{"compound": "ScGeSbO₆", "space_group": "P4₂nm, no. 102", "system": "temperature: 600 K", "method": "r²SCAN", "phonon frequency below which 50% of the heat is carried [cm⁻¹]": 95, "phonon frequency below which 90% of the heat is carried [cm⁻¹]": 262}
{"compound": "HfP₂S₈", "space_group": "P4̄n2, no. 118", "method": "r2SCAN+rVV10", "hafnium phonon band centre [cm⁻¹]": 127, "phosphorus phonon band centre [cm⁻¹]": 403, "sulfur phonon band centre [cm⁻¹]": 253}